DFT results

According to HSE06 on r2SCAN geometries, an O atom (bonded to 3 In and 1 Zn; 2.92 Å from the defect) at an O vacancy holding one H (charge -1; as H on metal; the missing O was bonded to 2 In and 2 Zn; nearest metals Zn at 1.9 Å, In at 1.9 Å, Zn at 2.4 Å, In at 2.6 Å and Zn at 3.0 Å) in amorphous In-Zn-O with In:Zn = 1:2 (remark: such values missed their lab check; a learned potential made the glass; it may ionize in a larger cell; metals trap two of the electrons, and in HSE06 such forms are almost never as stable as charge +1; the sign means little, as η is near 1) has a ¹⁷O C_Q of 1.68 MHz.
According to r2SCAN, an O atom (bonded to 3 In and 1 Zn at 2.04 to 2.21 Å) in amorphous In-Zn oxide (In:Zn = 2:1) (defect-free, quenched sample 5) (remark: such values missed their lab check; a learned potential made the glass) has a ¹⁷O C_Q of 1.26 MHz and an EFG asymmetry parameter η of 0.51.
At the r2SCAN level, an O atom (bonded to 3 In at 2.09 to 2.12 Å) in amorphous In-Ga-Zn oxide (In:Ga:Zn = 10:1:1) (defect-free, quenched sample 6) (remark: such values missed their lab check; a learned potential made the glass) shows a ¹⁷O C_Q of 4.94 MHz and an EFG asymmetry parameter η of 0.49.
At the HSE06 on r2SCAN geometries level, an O atom (bonded to 1 In and 2 Zn; to 2 In and 2 Zn without the defect; 3.75 Å from the defect) at interstitial H (charge -1; as a hydroxyl; nearest metals Zn at 2.4 Å, Zn at 2.4 Å, In at 2.6 Å, In at 2.7 Å and Ga at 3.1 Å) in amorphous In-Ga-Zn-O (In:Ga:Zn = 5:1:6) (remark: such values missed their lab check; a learned potential made the glass; it may ionize in a larger cell; metals trap two of the electrons, and in HSE06 such forms are almost never as stable as charge +1) shows a ¹⁷O C_Q of 4.59 MHz.